Simulation summary

reaction HOCO(g) + e⁻ → C(OH)⁺(g) + O⁻(g) + e⁻, parent molecule: hydroxyformyl radical by CCSD(T)//ωB97X-D3(BJ) (remark: not checked against measurements) → thermodynamic threshold (T = 0 K) 13.06 eV
3C-SiC, La substituting for Si (LaSi), charge state -1, free-carrier scattering neglected, defect concentration 1 × 10²⁰ cm⁻³ by HSE06 (partly with r²SCAN force constants) + T-matrix and Boltzmann transport (remark: the same calculation in r2SCAN missed its lab check on dopants that give free carriers; the defect's scattering is probably a little low; may not be converged in the phonon mesh; from a small supercell, whose images affect the defect strongly) → phonon heat conductivity at a temperature of 200 K 204 W/m-K, phonon heat conductivity at a temperature of 400 K 147 W/m-K, phonon heat conductivity at a temperature of 600 K 113 W/m-K